{"formula": "Cl2F2Tc", "sg": "Cmmm, No. 65", "case": "neutral Cl on the Tc site (Cl_{Tc}), cell size N_atoms = 30", "xc": "r²SCAN", "N(E) within ~0.4 eV of E_F [states/eV per atom]": 0.818}
{"formula": "HfZn3Zr2", "sg": "P4/mmm, No. 123", "case": "neutral O interstitial (O_{i}), relative to the pure elements, supercell of 24 atoms", "xc": "LDA", "remark": "doubtful: it includes the strain energy of another functional's geometry", "formation energy [eV]": -4.39}
{"formula": "C2Hf3N3Zr2", "sg": "Cm, No. 8", "case": "neutral Zr vacancy (V_{Zr}) (next to 3 C and 3 N), relative to the pure elements, supercell of 30 atoms", "xc": "r²SCAN", "formation energy [eV]": 4.99}
{"formula": "LaLuO3", "sg": "C2/m, No. 12", "xc": "PBEsol+D3(BJ)", "CBM effective mass [mₑ]": 1.26}
{"formula": "Ru2NiGeSi2", "sg": "P4/mmm", "case": "(110) surface, 6.3 Å film", "xc": "r²SCAN", "surface energy [J m-2]": 1.13}
{"formula": "MgNiSn2", "sg": "Cmmm", "xc": "GGA-PBEsol", "N(E) within ~0.4 eV of E_F [states/eV per atom]": 0.372}
{"formula": "ordered Ga0.2Al0.8P0.4As0.6 (11-20) surface", "sg": "R3m, No. 160", "case": "d_slab = 7.9 Å", "xc": "GGA-PBEsol", "calculated band gap [eV]": 1.08}
{"formula": "Ga2SeS", "sg": "R3m", "case": "P substituting for S, 1 in 7", "xc": "PET-MAD-S 1.6 (machine-learned potential)", "remark": "doubtful: it includes the strain energy of another functional's geometry", "substitution energy [eV]": 1.45}